Calculated properties

SSc2 [P6_3/mmc], on the lattice of Sc2Se
functional: r²SCAN
density of states within about 0.2 eV of the Fermi level: 1.662 states/eV per atom
Drude plasma energy (mean over directions): 3.194 eV
Drude plasma energy (in the basal plane): 2.950 eV
Drude plasma energy (along c): 3.632 eV
resistivity times mean free path, ρλ (mean over directions): 11.11 10⁻¹⁶ Ω m²
resistivity times mean free path, ρλ (in the basal plane): 13.79 10⁻¹⁶ Ω m²

BiInS2 [P2/c]
functional: r²SCAN
density of states within about 0.2 eV of the Fermi level: 0.128 states/eV per atom

GeHf2SiY2 [P4mm]
functional: AM05
density of states within about 0.2 eV of the Fermi level: 0.811 states/eV per atom

SeTi2 [P6_3/mmc]
functional: SCAN
density of states within about 0.2 eV of the Fermi level: 0.653 states/eV per atom

Al6MoNb [Cmmm]
functional: r²SCAN
density of states within about 0.2 eV of the Fermi level: 0.363 states/eV per atom

GeMoY [P4/nmm]
functional: r²SCAN
density of states within about 0.2 eV of the Fermi level: 0.581 states/eV per atom
spin polarisation near the Fermi level: -47.29 %
largest spin moment on one atom: 0.173 μB

NiTa [P4/nmm]
functional: WC
density of states within about 0.2 eV of the Fermi level: 0.540 states/eV per atom
mean Fermi velocity: 4.217 10⁵ m/s

Fe3MoSi2 [P4/mmm], +1.6% uniaxial strain along [001], other dimensions held
functional: LDA (VWN)
density of states within about 0.2 eV of the Fermi level: 0.634 states/eV per atom